DFT results

| formula | case | functional | r(Si-Ge), bond formed, in the product geometry [angstrom] | r(H-Si), bond formed, in the product geometry [angstrom] |
|---|---|---|---|---|
| otherwise H-passivated Si(001)-2×1 surface | reaction Si2H6(g) → Si2H5* + H* (dissociative adsorption; Si2H5 goes to the Ge atom and H to the Si atom) at the two atoms of one dimer (bare Si and bare Ge), 2.36 nm² cell | r2SCAN+rVV10 | 2.39 | 1.49 |